Computed values

bare Rh(111), Co atom (in C2CoNO3; bonded to N and 2 C, and to 3 Rh of the surface) of reacted Co(CO)3(NO) (split into C2CoNO3 (on Rh) and CO (on Rh)), coverage 1.01 per nm² by RPBE ΔSCF on r2SCAN+rVV10 geometries (remark: not checked against measurements; other products may be lower; less sure for a transition metal in a compound) => core-level Co 2p3/2 binding-energy shift (relative to Co bonded to N and 3 C in gaseous Co(CO)3(NO), after adding the adsorbate-free surface's work function) -3.53 eV